DFT results

Q: What does vdW-DF3-opt1 give for the (110) face of Ti2RuRh [Fm-3m] (t_film = 4.3 Å)?
A: The work function is 4.44 eV.